Simulation summary

## Cs3Bi2Br9 (P-3m1), (0001) surface, ending in CsBr3 over Bi
r2SCAN+rVV10 results
mean tensile surface stress (τ11 + τ22)/2: 0.1 N/m

## SrGa2Sb2 (R-3m), (10-14) surface plane, outermost layer Ga, subsurface SrSb2
r2SCAN+rVV10 results
mean tensile surface stress (τ11 + τ22)/2: 0.7 N/m

## NiSi3P3 (P21), (001) surface plane, outermost layer Si, subsurface SiP
r2SCAN meta-GGA results
mean tensile surface stress (τ11 + τ22)/2: 1.6 N/m

## Ca3Ni4Ga4 (I-43m), (110) surface plane, outermost layer a half layer of Ca, subsurface Ga
r2SCAN meta-GGA results
mean tensile surface stress (τ11 + τ22)/2: 1.1 N/m